Simulation summary

We ran r2SCAN+rVV10 on one He atom in amorphous HfSiO4 (at one cell's lowest site, centred 2.7 Å from the nearest atom of the undisturbed glass, closest contact He to O 2.72 Å) (remark: not checked against measurements; a learned potential made the glass) and found that its solution energy (from the free gas, negative if bound) is -0.03 eV and its zero-point correction to the solution energy is 0.02 eV.